crystal; space group; theory; remark; result
MgNi4Sb2; R-3m, #166; MACE-MPA-0 (machine-learned potential); doubtful: it relaxed to a cell whose proportions differ from the given one's by over 8%; "C11 151.7 GPa; C12 74.56 GPa; C13 67.16 GPa; C33 100.2 GPa; C44 1.12 GPa"
AgBSi4N4; P-43m; PET-OMAD-S (machine-learned potential); doubtful: the cell is unstable against strain in DFT; "C11 33.04 GPa; C12 34.33 GPa; C44 -1.54 GPa"
CoFe7; Fm-3m, #225; HSE; doubtful; "C11 -102.7 GPa; C12 292.7 GPa; C44 -296.7 GPa"
Ag2AuSn; P3m1, #156; PET-OMat-S (machine-learned potential); -; "C11 78.65 GPa; C12 77.25 GPa; C13 61.44 GPa; C33 128.4 GPa; C44 7.16 GPa"
Fe6Ga2N; Fm-3m, #225; r²SCAN; doubtful: the cell is unstable against strain in DFT; "C11 102.5 GPa; C12 145.2 GPa; C44 55.75 GPa"
FeSc2Si2; P4/mbm, #127; PET-OMat-S (machine-learned potential); -; "C11 111.8 GPa; C12 166.7 GPa; C13 83.46 GPa; C33 188.4 GPa; C44 96.41 GPa"
Mn2SbN; P-6m2, #187; SevenNet-0 (machine-learned potential); not the ground state; "C11 129.7 GPa; C12 108.7 GPa; C13 61.73 GPa; C33 184.2 GPa; C44 -0.27 GPa"
IrCo; Pm-3m, #221; PET-OMat-S (machine-learned potential); not the ground state; "C11 98.77 GPa; C12 230.2 GPa; C44 152.6 GPa"
ordered Ba1.5Sr0.5GeO3; P-3m1, #164; SevenNet-0 (machine-learned potential); -; "C11 75.29 GPa; C12 70.66 GPa; C13 31.72 GPa; C33 82.20 GPa; C44 9.40 GPa"
LaC2; Fm-3m; MACE-MPA-0 (machine-learned potential); -; "C11 34.30 GPa; C12 63.34 GPa; C44 -176.8 GPa"
MgSn3C; Pm-3m, #221; PET-MAD-S 1.6 (machine-learned potential); -; "C11 83.74 GPa; C12 60.36 GPa; C44 -0.23 GPa"
Sc5PdSi4; P4/mmm, #123; r²SCAN; doubtful: the cell is unstable against strain in DFT; "C11 67.37 GPa; C12 164.4 GPa; C13 61.93 GPa; C33 138.9 GPa; C44 -36.20 GPa"